Q: What does r2SCAN+D4 give for AgTa2F12 (P-1)?
A: The interlayer sliding barrier is 6.74 meV Å⁻² and the interlayer sliding barrier (at the harder gap if there are two) is 6.74 meV Å⁻².